Computed values

PBE0-D3(BJ) run on gas-phase reaction BCl2(OMe) → BHCl2 + HCHO finished: magnitude of the transition state's imaginary frequency = 519 cm-1, C-H distance in the transition state (breaking bond) = 1.952 Å, B-O distance in the transition state (breaking bond) = 1.633 Å, B-H distance in the transition state (forming bond) = 1.245 Å
PBE0-D3(BJ) run on the gas-phase reaction Ti(OiPr)4 → TiH(OiPr)3 + Me2CO finished: magnitude of the transition state's imaginary frequency = 115 cm-1, C-H distance in the transition state (breaking bond) = 2.111 Å, Ti-O distance in the transition state (breaking bond) = 2.284 Å, Ti-H distance in the transition state (forming bond) = 1.752 Å
PBE0-D3(BJ) run on gas-phase reaction RuCp(dmpd) + NH3 → RuCp(NH2) + Hdmpd, dmpd: 2,4-dimethylpentadienyl finished: magnitude of the transition state's imaginary frequency = 952 cm-1, N-H distance in the transition state (breaking bond) = 1.440 Å, Ru-C distance in the transition state (breaking bond) = 3.460 Å, C-H distance in the transition state (forming bond) = 1.274 Å, Ru-N distance in the transition state (forming bond) = 2.067 Å
PBE0-D3(BJ) run on gas-phase reaction ZnCl(NEtMe) → ZnCl(NHMe) + C2H4 finished: magnitude of the transition state's imaginary frequency = 1153 cm-1, C-H distance in the transition state (breaking bond) = 1.689 Å, N-C distance in the transition state (breaking bond) = 1.554 Å, N-H distance in the transition state (forming bond) = 1.154 Å
PBE0-D3(BJ) run on the gas-phase reaction Ba(OEt)2 → Ba(OH)(OEt) + C2H4 finished: magnitude of the transition state's imaginary frequency = 753 cm-1, C-H distance in the transition state (breaking bond) = 1.692 Å, O-C distance in the transition state (breaking bond) = 1.527 Å, O-H distance in the transition state (forming bond) = 1.076 Å
PBE0-D3(BJ) run on gas-phase reaction Al(NEt2)3 + H2O → Al(NEt2)2(OH) + HNEt2 finished: magnitude of the transition state's imaginary frequency = 402 cm-1, O-H distance in the transition state (breaking bond) = 1.079 Å, Al-N distance in the transition state (breaking bond) = 1.906 Å, N-H distance in the transition state (forming bond) = 1.555 Å, Al-O distance in the transition state (forming bond) = 1.947 Å
PBE0-D3(BJ) run on gas-phase reaction Hf(vinyl)(OMe)3 → HfH(OMe)3 + C2H2 finished: magnitude of the transition state's imaginary frequency = 394 cm-1, C-H distance in the transition state (breaking bond) = 1.869 Å, Hf-C distance in the transition state (breaking bond) = 2.490 Å, Hf-H distance in the transition state (forming bond) = 1.892 Å
PBE0-D3(BJ) run on the gas-phase reaction SnCl4 + H2S → SnCl3(SH) + HCl finished: magnitude of the transition state's imaginary frequency = 547 cm-1, S-H distance in the transition state (breaking bond) = 1.572 Å, Sn-Cl distance in the transition state (breaking bond) = 2.660 Å, Cl-H distance in the transition state (forming bond) = 1.625 Å, Sn-S distance in the transition state (forming bond) = 2.540 Å
PBE0-D3(BJ) run on gas-phase reaction Ru(EtCp)(dmpd) + NH3 → Ru(dmpd)(NH2) + EtCpH, dmpd: 2,4-dimethylpentadienyl finished: magnitude of the transition state's imaginary frequency = 1005 cm-1, N-H distance in the transition state (breaking bond) = 1.444 Å, Ru-C distance in the transition state (breaking bond) = 2.969 Å, C-H distance in the transition state (forming bond) = 1.267 Å, Ru-N distance in the transition state (forming bond) = 2.055 Å
PBE0-D3(BJ) run on gas-phase reaction Hf(nBu)Cl3 → HfHCl3 + C4H8, C4H8: 1-butene finished: magnitude of the transition state's imaginary frequency = 175 cm-1, C-H distance in the transition state (breaking bond) = 1.859 Å, Hf-C distance in the transition state (breaking bond) = 2.470 Å, Hf-H distance in the transition state (forming bond) = 1.841 Å
PBE0-D3(BJ) run on gas-phase reaction Al(OEt)3 + H2O → Al(OH)(OEt)2 + EtOH finished: magnitude of the transition state's imaginary frequency = 1008 cm-1, O-H distance in the transition state (breaking bond) = 1.198 Å, Al-O distance in the transition state (breaking bond) = 1.827 Å, O-H distance in the transition state (forming bond) = 1.247 Å, Al-O distance in the transition state (forming bond) = 1.858 Å
PBE0-D3(BJ) run on the gas-phase reaction Ru(dmpd)2 + H2 → Ru(dmpd)H + Hdmpd, dmpd: 2,4-dimethylpentadienyl finished: magnitude of the transition state's imaginary frequency = 766 cm-1, H-H distance in the transition state (breaking bond) = 1.505 Å, Ru-C distance in the transition state (breaking bond) = 2.211 Å, C-H distance in the transition state (forming bond) = 1.601 Å, Ru-H distance in the transition state (forming bond) = 1.603 Å
PBE0-D3(BJ) run on the gas-phase reaction SbH2(NMe2) → SbH + HNMe2 finished: magnitude of the transition state's imaginary frequency = 1450 cm-1, Sb-H distance in the transition state (breaking bond) = 1.804 Å, Sb-N distance in the transition state (breaking bond) = 2.191 Å, N-H distance in the transition state (forming bond) = 1.505 Å
PBE0-D3(BJ) run on the gas-phase reaction WO(OiPr)4 → WO(OH)(OiPr)3 + propene finished: magnitude of the transition state's imaginary frequency = 960 cm-1, C-H distance in the transition state (breaking bond) = 1.209 Å, O-C distance in the transition state (breaking bond) = 2.334 Å, O-H distance in the transition state (forming bond) = 1.565 Å
PBE0-D3(BJ) run on the gas-phase reaction InH2(NiPr2) → InH3 + iPrN=CMe2 finished: magnitude of the transition state's imaginary frequency = 808 cm-1, C-H distance in the transition state (breaking bond) = 1.615 Å, In-N distance in the transition state (breaking bond) = 2.257 Å, In-H distance in the transition state (forming bond) = 1.889 Å
PBE0-D3(BJ) run on gas-phase reaction IrF3 + H2 → IrHF2 + HF finished: magnitude of the transition state's imaginary frequency = 1173 cm-1, H-H distance in the transition state (breaking bond) = 1.060 Å, Ir-F distance in the transition state (breaking bond) = 2.009 Å, F-H distance in the transition state (forming bond) = 1.199 Å, Ir-H distance in the transition state (forming bond) = 1.710 Å